{"compound": "manganese at the Σ19 (331)[1-10] symmetric tilt grain boundary in face-centered cubic copper", "system": "substituting on the most open Cu site, one solute atom per 1.11 nm²", "method": "DFT-r2SCAN", "remark": "this method missed its lab check", "impurity segregation energy with respect to the substitutional position in bulk Cu (negative = attractive) [eV]": -0.10}